compound  space group  system  method  remark  substitution energy [eV]
fcc Cu  -  substitutional zinc impurity (ZnCu), 1 in 27  r²SCAN  -  -0.18
TaMoN  P4/nmm, tetragonal  oxygen-for-nitrogen substitution (ON), 1 in 8  GGA-PBEsol  doubtful: it includes the strain energy of another functional's geometry  -0.36